Calculated properties

Calculations on the (001) surface of Na2CuP2O7 in C2/c (ending in half a plane of CuO2 over O, from the bulk band edges) with HSE06 yield an electron affinity of 3.4 eV. With HSE06, we obtain for the (100) surface of HfZrSe4 in C2/m (ending in 2 Se over HfZr, from the bulk band edges) an electron affinity of 5.2 eV. With r²SCAN, we obtain for the (100) face of Ag$_{2}$NiCr$_{2}$S$_{6}$ in C2/m (S termination above 2 S, from the bulk band edges) an electron affinity of 5.5 eV. With r²SCAN, we obtain for the (103) face of T′-La$_{2}$CuO$_{4}$ in I4/mmm (a half layer of O termination above O and La, from the bulk band edges) an electron affinity of 5.1 eV. With HSE06, we obtain for the (001) face of BeZnSi$_{2}$P$_{4}$ in I$\bar{4}$ (a half layer of ZnSi termination above 2 P, from the bulk band edges) an electron affinity of 3.1 eV. With HSE06, we obtain for the (100) face of Li$_{3}$Ba$_{2}$TaN$_{4}$ in C2/c (Li termination above Ba, from the bulk band edges) an electron affinity of -0.3 eV. Calculations on the (001) face of Cu$_{2}$MgSiTeSe$_{3}$ in Cm (a half layer of Cu termination above TeSe, from the bulk band edges) with r²SCAN yield an electron affinity of 3.6 eV. With HSE06, we obtain for the (100) face of SrMo$_{2}$O$_{2}$(P$_{2}$O$_{7}$)$_{2}$ in P2$_{1}$/c (O termination above a half layer of O, O, Mo and P, from the bulk band edges) an electron affinity of 5.5 eV. Calculations on the (100) face of β-Sr$_{2}$VO$_{4}$ (O termination above Sr, SrO, SrO, VO, O, O, VO, SrO, SrO, Sr, O, SrO$_{2}$, V, O, O, V and SrO, from the bulk band edges) with HSE06 (remark: The ionisation energy lies outside the usual range, so it may be wrong) yield an electron affinity of 0.0 eV. Calculations on the (11$\bar{2}$0) face of Ge$_{3}$(PO$_{4}$)F$_{3}$ in R3 (GeF termination above O, from the bulk band edges) with HSE06 yield an electron affinity of 2.4 eV. Calculations on the (10-11) surface of InSiO3 in P-31m (ending in O over O and In, from the bulk band edges) with r²SCAN yield an electron affinity of 3.5 eV. Calculations on the (001) face of SmOCl in P4/nmm (Cl termination above Sm, from the bulk band edges) with r²SCAN (remark: 4f levels left out) yield an electron affinity of 2.3 eV. Calculations on the (102) face of TbCuS$_{2}$ in P2$_{1}$/c (Cu termination above Tb, from the bulk band edges) with HSE06 (remark: 4f levels left out) yield an electron affinity of 3.1 eV. Calculations on the (110) face of AgInCr$_{4}$Se$_{8}$ in F$\bar{4}$3m (a half layer of Se termination above AgInCr$_{2}$Se$_{4}$, from the bulk band edges) with r²SCAN yield an electron affinity of 5.5 eV. Calculations on the (100) surface of ZnAl2Se4 in I-4 (ending in half a plane of Se over ZnAl2, from the bulk band edges) with r²SCAN yield an electron affinity of 4.2 eV. Calculations on the (010) face of Na$_{2}$VO(P$_{2}$O$_{7}$) in P2$_{1}$/c (O termination above Na, from the bulk band edges) with r2SCAN+U yield an electron affinity of 3.3 eV.